{"formula": "Al–F bond cleavage in Al(CH3CH(CH2)CH3)3F* to give Al(CH3CH(CH2)CH3)3* and F* on the Al-terminated (110) surface of Al3Ta", "xc": "r2SCAN+rVV10//rev-vdW-DF2", "remark": "the same calculation in rev-vdW-DF2 missed its lab check", "activation energy from the adsorbed reactant [eV]": 1.15}